orthorhombic Rb3K3Hg3Te2Se (space group Imm2, #44)
functional: PBEsol+D3(BJ)
ΔE_mix vs. F-43m RbKHgTe and F-43m RbKHgSe: -4.016 meV atom⁻¹